Computed values

crystal	case	theory	remark	length of the new Co-O bond in the product [Å]
amorphous HfO₂ surface bearing 6.7 OH groups per nm²	reaction O-H* + CoCp(CO)2 → O-Co(CO)2* + CpH (CoCp(CO)2 = dicarbonyl(cyclopentadienyl)cobalt), simulation cell cross-section 1.19 nm²	r2SCAN+rVV10	one patch of a glass that a learned potential made; other bonds change too	1.87